1. dissociative ionization of gaseous CClBrI into CClI + Br⁺ + 2 e⁻ by electron impact: B2GP-PLYP-D3(BJ)//ωB97X-D3(BJ) (remark: not checked against measurements) thermochemical threshold at 0 K 14.09 eV
2. nickel monosilicide (NiSi) [Pnma], indium on the silicon site (In$_\text{Si}$): DFT (r2SCAN) relaxation volume in a 192-site supercell 8.9 Å³, d$_{min}$(defect–Ni) 2.47 angstrom, displacement of the In defect atom from its site center 0.12 angstrom, Bader charge of the In defect atom 0.59 e